amorphous SiOₓ with x = 1.75 (modelled as Si40O70), one H2O molecule, at one cell's bottleneck, in a ring of 7 Si and 5 O atoms, centred 1.97 Å from the nearest atom of the undisturbed glass, closest contact H to O 2.16 Å by r²SCAN on r²SCAN+rVV10 geometries (remark: not checked against measurements; the glass is a bond-switching model) → gas permeation barrier, taken as the maximum insertion energy along the easiest path through the glass with respect to the free gas 0.72 eV, Ea for diffusion (highest transition state on the easiest route through the glass vs. the most stable site) 1.22 eV
free-standing Hf₀.₅Zr₀.₅O₂ slab (parent phase: polar orthorhombic Pca21, orientation: (111), cation layers: 4), polar axis c, Hf and Zr in alternate planes, 1×2 cell, with 1 × (O²⁻ added on the positive face and O²⁻ taken off on the negative face) per 91 Å² cell by PBEsol on r²SCAN+rVV10 geometries (remark: not checked against measurements) → E_surf (mean of both faces) 1.29 J m-2, energy with respect to the bulk monoclinic (P21/c) phase 511.1 meV per cation, parent-crystal ΔE vs. bulk monoclinic (P21/c) 55.2 meV per cation, ΔE per added surface charge pair vs. the bare slab (ΔE < 0 is favorable) -0.388 eV, vacuum level offset ΔE_vac (positive polar face minus negative polar face) 0.16 eV
InGaZnO₄ (amorphous, low density, 5.24 g/cm³), Zn atom (neighbours O at 1.80, 1.89 and 2.10 Å; nearest metal Ga at 2.63 Å; 2.49 Å from the defect) at an O vacancy (charge +2; the missing O was bonded to 2 Ga and 2 Zn; nearest metals Zn at 1.8 Å, Zn at 2.5 Å, Ga at 2.5 Å, Ga at 2.6 Å and Zn at 3.5 Å) by HSE06 on r²SCAN geometries (remark: such values missed their lab check; a learned potential made the glass; includes a lasting rearrangement of the glass; the sign means little, as η is near 1) → ⁶⁷Zn quadrupole coupling C_Q (eQV_zz/h) -51.2 MHz, electric-field-gradient (EFG) asymmetry η 0.83
bare W(110) surface, N atom (in N2; bonded to N, and to 3 W of the surface; one of 2 alike) of reacted N2O (split into N2 (on W) and O (on W)), coverage 0.88 per nm² by RPBE ΔSCF on r²SCAN+rVV10 geometries (remark: its lab check passed, but had no case like this; other products may be lower) → BE(N 1s) relative to the Fermi edge with single-line experimental calibration 398.48 eV
amorphous In-Zn oxide (In:Zn = 1:5), Zn atom (neighbours O at 2.03, 2.06, 2.14 and 2.16 Å; H at 1.64 Å; nearest metal Zn at 2.62 Å; 1.64 Å from the defect) at interstitial H (charge -1; as H on metal; nearest metals Zn at 1.6 Å, Zn at 1.7 Å, Zn at 2.7 Å, Zn at 2.7 Å and Zn at 2.8 Å) by r2SCAN (remark: not checked against measurements; a learned potential made the glass; usually not the lowest form at this charge; without the cell's charged background, about 0.2 eV higher per unit of positive charge; with the core hole its sign may differ) → initial-state Zn 1s core-level shift (CLS) from the mean Zn binding energy in the defect-free film 0.44 eV, Zn 1s binding energy shift in the initial-state approximation, relative to the same atom without the defect -0.16 eV
shorted SrVO₃(001)/PbTiO₃(001)/SrVO₃(001) MFM stack (tetragonal P4mm ferroelectric, VO₂ electrode termination), 17 cation planes thick, ending in PbO, cubic perovskite SrVO3 strained to fit the film, abrupt single-domain model by PBEsol on r²SCAN+rVV10 geometries (remark: not checked against measurements; carriers spilled into the film in r2SCAN+rVV10, so barriers and fields reflect a pinned band edge, not the interface) → normal component of the electric field within the film (negative if directed against the polarisation) -3.0 MV/cm
gaseous CH3CO⁻, anion of: acetyl radical by ωB97M-V//ωB97X-D3(BJ) → 2S+1 (ground state) 1
breakdown of CCHCHCCCHC already adsorbed on iridium (211) into CHCHCCCHC* and adsorbed C by r²SCAN+rVV10//rev-vdW-DF2 (remark: not checked against measurements) → reaction energy for separately adsorbed reactants and products -0.58 eV